* ScInSiGeO7 (P1): r2SCAN (remark: doubtful: it includes the strain energy of another functional's geometry) energy of mixing from ScInGe2O7 and ScInSi2O7 in the C2 structure 6.289 meV/atom